First-principles data

ThRh3B (thorium rhodium boride) in Pm-3m, #221 | r²SCAN | atomic volume: 15.4 Å³ per atom
TlAuS (thallium gold sulfide) in Cmcm, #63 | vdW-DF-cx | atomic volume: 25.7 Å³ per atom